compound; symmetry; theory; result
Li₂CuAl₂; R-3m; DFT (r2SCAN); "real part of the dielectric constant at a wavelength of 633 nm 15; ε″(633 nm) 20"
C₁₂H₁₀Cl₂NNaO₅; P-1; r2SCAN+rVV10; "stiffness coefficient c11 29.4 GPa; stiffness coefficient c12 18.3 GPa; stiffness coefficient c13 18.0 GPa; stiffness coefficient c22 21.0 GPa; stiffness coefficient c23 14.5 GPa; stiffness coefficient c33 48.4 GPa"
SrRuRhB₂; I-4m2; DFT (r2SCAN); "number of electrons in occupied 4d states per Ru atom 7.4; Ru 4d-band center vs. E_F (occupied states) -2.86 eV; number of electrons in occupied 4d states per Rh atom 8.2; Rh 4d-band center vs. E_F (occupied states) -3.43 eV; number of electrons in occupied 2p states per B atom 2.4; B 2p-band center vs. E_F (occupied states) -3.63 eV"
La11V4O26; P-1; hybrid DFT (HSE06); max. abs. magnetic moment per V atom (within atomic spheres) 0.38 Bohr magnetons
VPd₃Cu₂; P4/mmm; DFT (r2SCAN); largest local spin moment inside an integration sphere 1.71 Bohr magnetons
CaRh4O8; R-3m; DFT (r2SCAN); "volume-specific absorption cross-section σ_abs/V of a small sphere in H₂O (400–700 nm) 5.1 μm²/μm³; volume-specific absorption cross-section σ_abs/V of a small sphere in H₂O (700–1350 nm) 6.3 μm²/μm³"
La₆ScZn₅; Cmmm; DFT (r2SCAN); density of states at the Fermi level 0.88 per eV per atom
Ca₂IrCu₃Ge₄; P-4m2; DFT (r2SCAN); "number of electrons in occupied 4p states per Ge atom 3.3; Ge 4p-band center vs. E_F (occupied states) -3.47 eV"
Zr₁₀GeSb₆; P-31m; DFT (r2SCAN); "imaginary part of the interband dielectric function at 3 eV 12; imaginary part of the interband dielectric function at 5 eV 12"
Sr3PdAu2; Cmmm; DFT (r2SCAN); "bare intraband plasma frequency ħω_p 4.98 eV; minimum principal-axis bare plasma energy ħω_p,min 4.88 eV; lowest plasmon energy 7.22 eV; localised surface plasmon Q factor (−ε_1/ε_2) for 633 nm light 0.33; solar absorptance at zero transmittance 43 %; fraction of daylight transmitted by a 10-nm-thick film 42 %"
SrFeTeO₆; P-31c; r2SCAN+U; "stiffness coefficient c11 208 GPa; stiffness coefficient c12 101 GPa; stiffness coefficient c13 54.8 GPa; stiffness coefficient c33 116 GPa; stiffness coefficient c44 41.7 GPa; stiffness coefficient c15 18.9 GPa"
Ba₃EuTa₂O₉; P-3m1; DFT (r2SCAN); net spin moment 0.47 μB per atom
AcZrAsO₂; Cmcm; DFT (r2SCAN); "closest Zr–O contact distance 2.04 Å; closest Ac–O contact distance 2.60 Å; closest Zr–As contact distance 2.77 Å"
Ag₆Au₃In₂; C2/m; DFT (r2SCAN); K_0 108 GPa
LaRh₄Se₈; R-3m; DFT (r2SCAN); "closest Rh–Se contact distance 2.46 Å; closest La–Se contact distance 2.92 Å"
CeThN₂Te; I4mm; DFT (r2SCAN); "electron mass m* in the basal (ab) plane 33 m_e; electron effective mass along [001] 11 m_e"